At the r2SCAN level, the (20-21) surface of strontium iridium phosphide SrIr₂P₂ (space group #154) shows a surface energy per unit area of 1.24 J/m².
At the r2SCAN level, the (100) surface of Ti2Ni-type Hf₂Rh shows a surface energy per unit area of 2.03 J/m².
According to r2SCAN, the (312) surface of chalcopyrite CdSnAs2 (space group I-42d) has a surface energy per unit area of 0.66 J/m².
At the r2SCAN level, the (310) surface of intermetallic Zr₂Co₂In (space group #127) shows a surface energy per unit area of 1.82 J/m².